Calculated properties

monoclinic KAmSiSe4 (space group P21) by DFT-HSE06 => calculated band gap 1.51 eV